An O atom (bonded to 3 In and 1 Ga; 2.48 Å from the defect) at an O vacancy holding two H (charge +2; as one H on metal and a hydroxyl; the missing O was bonded to 4 In; nearest metals In at 2.1 Å, In at 2.2 Å, In at 2.3 Å, In at 2.7 Å and In at 3.6 Å) in amorphous In-Ga-Zn-O (In:Ga:Zn = 4:1:1) was studied in LAK on r2SCAN geometries (remark: such values missed their lab check; a learned potential made the glass; includes a lasting rearrangement of the glass), where its ¹⁷O C_Q equals -1.60 MHz.